compound  space group  case  theory  result
CuTa₆P₂  P6̄2m  -  WC  density of states within about 0.2 eV of the Fermi level 0.714 states/eV per atom
Al₅CoIr₄  P4/mmm  -  MS2  density of states within about 0.2 eV of the Fermi level 0.190 states/eV per atom; spin polarisation near the Fermi level 37.88 %; largest spin moment on one atom 0.782 μB
A15 Nb3Pt  Pm-3n  -3% biaxial strain in the (110) plane  vdW-DF3-opt2  density of states within about 0.2 eV of the Fermi level 1.199 states/eV per atom
Al₃CuRu  I4mm  -  r2SCAN  density of states within about 0.2 eV of the Fermi level 0.228 states/eV per atom
Ni₂Pt₅Co₂Pd  P2/m  -  HSE06  density of states within about 0.2 eV of the Fermi level 0.282 states/eV per atom; spin polarisation near the Fermi level -6.00 %; largest spin moment on one atom 2.469 μB
Al₂PtCo  P2₁  -  HSE06  density of states within about 0.2 eV of the Fermi level 0.171 states/eV per atom; spin polarisation near the Fermi level -42.39 %; largest spin moment on one atom 1.530 μB
V₂Sc  P6/mmm  -  LDA  density of states within about 0.2 eV of the Fermi level 1.135 states/eV per atom; mean Fermi velocity 2.590 10⁵ m/s
CoPdSn6  R-3  on the lattice of CoCuSn6  optPBE-vdW  density of states within about 0.2 eV of the Fermi level 0.673 states/eV per atom